Within CCSD(T)//ωB97X-D3(BJ), gaseous SiF2(NH2)2 (name: diaminodifluorosilane) (remark: not checked against measurements) is found to have a vertical IE of 10.93 eV and an adiabatic IP of 9.84 eV.

gaseous SiClI2 (name: chlorodiiodosilyl radical) was studied in r²SCAN-D4//ωB97X-D3(BJ) (remark: not checked against measurements), where its vertical IE equals 8.31 eV, its EA (vertical) equals 2.03 eV, its electron affinity (adiabatic) equals 2.96 eV and its anion VDE equals 3.47 eV.